First-principles data

r2SCAN+rVV10 gives K2AgP [Cmcm] a vib. free energy (50 K) of 24 meV/atom, a vib. free energy (100 K) of 18 meV/atom, a vib. free energy (200 K) of -7 meV/atom, a vib. free energy (298 K) of -44 meV/atom, a vib. free energy (600 K) of -199 meV/atom and a vib. free energy (1000 K) of -465 meV/atom.

r2SCAN+U gives perovskite NdTiO₃ a Nd phonon band center of 132 cm^-1, a Ti phonon band center of 303 cm^-1 and an O phonon band center of 389 cm^-1.

r²SCAN gives K2Se2O7 [C2/c] a K RMS displacement per axis at 298 K of 0.152 angstrom, a Se RMS displacement per axis at 298 K of 0.122 angstrom and an O RMS displacement per axis at 298 K of 0.165 angstrom.

r2SCAN+rVV10 gives orthorhombic barium manganese scandium telluride (Ba₂MnScTe₅) [No. 36] an rms displacement u_rms of Ba along [100] at T = 298 K of 0.103 angstrom, a square root of the b-axis mean-square displacement of Ba at 298 K of 0.140 angstrom, an rms displacement of Ba along c at 298 K of 0.133 angstrom, an rms displacement u_rms of Mn along [100] at T = 298 K of 0.135 angstrom, a square root of the b-axis mean-square displacement of Mn at 298 K of 0.144 angstrom and an rms displacement of Mn along c at 298 K of 0.145 angstrom.

r²SCAN gives orthorhombic calcium hafnium oxide (Ca₂HfO₄) [No. 61] an energy above the convex hull of 37 meV/atom, an E_coh per atom of 6.62 eV/atom, a mass per unit volume of 5.57 g/cm³ and an E_form (SOC) of -3.491 eV/atom.

r²SCAN gives orthorhombic Cu₂ZnSnSe₂S₂ [No. 42] (remark: may be too low, without LO-TO splitting) a frequency of the highest phonon mode of 328 cm^-1.

r²SCAN predicts that hexagonal manganese nickel phosphide (MnNiP) [No. 189] has a Mn RMS displacement per axis at 0 K of 0.043 angstrom, a Ni RMS displacement per axis at 0 K of 0.041 angstrom and a P RMS displacement per axis at 0 K of 0.045 angstrom.

HSE06 gives SrBiO2I [Cmcm] an electronic dielectric constant of 4.34, a refraction index of 2.08, a birefringence δ of 0.140, an optical reflectivity at photon energies below E_g of 0.124 and an electronic part of the polarisability (α_el) of 14.7 Å³ per formula unit.

r2SCAN with spin–orbit coupling gives Ru2Ge3 [P-4c2] (remark: The undoped crystal's own electrons and holes change the coefficient by 10 μV/K or more up to 10¹⁸ per cm³ at 600 K and up to 10¹⁹ at 900 K, and the second set's often at heavier doping and lower temperature too. Those values hang on the gap, and on giving electrons and holes the same relaxation time. HSE06 gives these bands a gap of 0.78 eV) an intrinsic electrical conductivity in the a direction divided by the relaxation time at 300 K of 0.00029 ×10¹⁸ per Ω m s, an intrinsic electrical conductivity in the a direction divided by the relaxation time at 600 K of 0.069 ×10¹⁸ per Ω m s, an intrinsic electrical conductivity in the a direction divided by the relaxation time at 900 K of 0.52 ×10¹⁸ per Ω m s, an intrinsic c-axis conductivity per unit relaxation time (σ_c/τ) at T = 300 K of 0.00069 ×10¹⁸ per Ω m s, an intrinsic c-axis conductivity per unit relaxation time (σ_c/τ) at T = 600 K of 0.16 ×10¹⁸ per Ω m s and an intrinsic c-axis conductivity per unit relaxation time (σ_c/τ) at T = 900 K of 1.2 ×10¹⁸ per Ω m s.

r²SCAN gives K3B6O10Br [R3m] (remark: signs depend on the cell's orientation) an electronic contribution to the electro-optic coefficient r22 of -0.69 pm/V, an electronic contribution to the electro-optic coefficient r51 of 0.01 pm/V, an electronic contribution to the electro-optic coefficient r13 of 0.01 pm/V and an electronic contribution to the electro-optic coefficient r33 of -0.34 pm/V.

HSE06 gives tetragonal potassium manganese vanadium oxide (K₂MnV₂O₇) [No. 113] an electronic dielectric constant of 2.89, a refraction index of 1.70, a birefringence δ of 0.158, an optical reflectivity at photon energies below E_g of 0.067 and an electronic part of the polarisability (α_el) of 18.9 Å³ per formula unit.

r²SCAN gives half-Heusler ScPdSb (remark: signs depend on the cell's orientation) a d14 (SHG) of -216 pm/V.

r²SCAN gives monoclinic nickel palladium silicide (Ni₃PdSi₄) [No. 11] (for T = 600 K) a force from third-order IFCs as % of that from second-order IFCs at classical thermal displacements of 26, a four-phonon scattering as a percentage of all scattering of heat-carrying phonons of 6 and a coherence contribution to lattice thermal conductivity in percent of 11.

r²SCAN gives tetragonal ordered Sn₀.₂₅Ge₀.₅Si₀.₂₅ [No. 122] (for T = 300 K) a 50% thermal conductivity accumulation frequency of 46 cm^-1 and a 90% thermal conductivity accumulation frequency of 102 cm^-1.

r²SCAN predicts that TaSb3O8 [Pc] (remark: signs depend on the cell's orientation) has a Pockels tensor component r23 of -4.04 pm/V, a Pockels tensor component r13 of 3.42 pm/V, a Pockels tensor component r53 of 3.35 pm/V, a Pockels tensor component r42 of -2.64 pm/V, a Pockels tensor component r51 of 1.60 pm/V and a Pockels tensor component r62 of 1.15 pm/V.

r²SCAN gives orthorhombic tantalum platinum selenide (Ta₂Pt₃Se₈) [No. 55] a static dielectric constant κ of 14.